When the etch step (*Ge)(*Si)(*SiH)SiF + HF(g) + H2O(g) → (*Ge)(*SiH)SiF2 + *SiH + H2O(g) (HF breaking the Si-Si back bond, with H2O as the proton's relay; Ge in place of one of the site's Si neighbours) on Si(100)-(2×1), with one H on each dimer atom (1.18 nm² cell) is calculated with r²SCAN+rVV10 (remark: this method missed its lab check on barriers; a higher saddle may lie on the way; the saddle covers only a later part of the step; the saddle covers only part of the step), the reverse activation energy from the adsorbed products is 1.53 eV.
We ran r²SCAN+rVV10 on the reaction O-H* + HfCp(NMe2)3 → O-Hf(NMe2)3* + CpH (first ligand exchange) on α-cristobalite SiO2(101) with 4.9 single Si-OH groups per nm² (1.63 nm² cell) (remark: this method missed its lab check on barriers; a higher saddle may lie on the way; other bonds change too) and found that its reverse activation energy from the adsorbed products is 1.23 eV.